First-principles data

Task: estimate the PBE+D3 result for the cotunnite-type BaCl2(001) surface (18.7 Å film).
Answer: theoretical E_gap 5.1 eV

Task: estimate the DFT-PBEsol result for the (11-20) surface of Na3YCl6 (space group R-3) (10.5 Å film).
Answer: surface energy γ 0.3 J m-2